DFT results

GaAl4N5 [R3m], at 8 GPa by HSE12s => calculated smallest valence-to-conduction band gap at the same k-point 5.027 eV
InAlSb<sub>2</sub> [P-4m2] by hybrid DFT (HSE06) => calculated smallest valence-to-conduction band gap at the same k-point 1.154 eV
CdHg2ZnTe4 [Amm2] by hybrid DFT (HSE06) => cell volume per atom 34 Å3/atom
W<sub>5</sub>Nb<sub>3</sub> [P-4m2] by r2SCAN+SOC => formation energy 0.2 eV atom⁻¹
InGa<sub>3</sub>P<sub>2</sub>Sb<sub>2</sub> [Pm], -1.5% uniaxial strain along [100] by SevenNet-l3i5 (machine-learned potential) (remark: without LO-TO splitting) => maximum zone-center phonon frequency (no LO-TO splitting) 311 1/cm
RhPt<sub>2</sub>Si [C2/m] by DFT (PBEsol) => compression modulus 247 GPa
1T-MoTe<sub>2</sub> by rVV10 => density 7.306 g cm⁻³, average nearest-neighbor distance ⟨d<sub>NN</sub>⟩ 2.780 Å, a-axis lattice constant 3.581 Å, length of lattice vector c 7.184 Å, average of the 6 shortest interatomic distances from the Mo site 2.780 Å; vs experimental value: MoTe2 (P63/mmc): density 7.7 g/cm³
CoZn [Pm-3m] by DFT (r2SCAN) (remark: without LO-TO splitting) => maximum zone-center phonon frequency (no LO-TO splitting) 268 1/cm